r2SCAN+rVV10 gives magnesium- and titanium-codoped wurtzite GaN, with 16.7% and 16.7% of cation sites occupied, respectively ((0001)-oriented film at +2% biaxial strain, single Ga$_{32}$Mg$_8$Ti$_8$N$_{48}$ special quasirandom structure, monodomain) an e33^clamped-ion of -0.79 C/m2, an e33 (internal-strain contribution) of 2.43 C/m2 and a C33 (clamped-ion) of 370 GPa. r2SCAN+rVV10 predicts that polar orthorhombic (Pca21) HfO$_2$ with Sr on 6.25% of the cation sites and Ta on 12.5% of the cation sites (fully relaxed, one Hf$_{26}$Ta$_4$Sr$_2$O$_{64}$ special quasirandom structure (SQS), single-domain, x_1 along the long axis and x_3 along P, with P referenced to fluorite) has an e33^clamped-ion of 0.59 C/m2, an e33 (internal-strain contribution) of -1.77 C/m2 and a C33 (clamped-ion) of 452 GPa. r2SCAN+rVV10 predicts that Hf$_{0.5}$Zr$_{0.5}$O$_2$ (polar orthorhombic, No. 29) doped with Sc on 3.12% of cation sites and H on 1.56% of anion sites (fully relaxed, one Zr$_{16}$Hf$_{15}$ScO$_{63}$H special quasirandom structure (SQS), single-domain, x_1 along the long axis and x_3 along P, with P referenced to fluorite) has an e33^clamped-ion of 0.63 C/m2, an e33 (internal-strain contribution) of -2.06 C/m2 and a C33 (clamped-ion) of 434 GPa. r2SCAN+rVV10 predicts that polar orthorhombic (Pca21) Hf$_{0.5}$Zr$_{0.5}$O$_2$ with Sn on 6.25% of the cation sites ((111) film, +2% biaxial strain, Hf$_{15}$Zr$_{15}$Sn$_2$O$_{64}$ SQS cell, single domain, axis 1 = long axis, axis 3 ∥ P (fluorite reference)) has an e33^clamped-ion of 0.59 C/m2, an e33 (internal-strain contribution) of -2.62 C/m2 and a C33 (clamped-ion) of 423 GPa.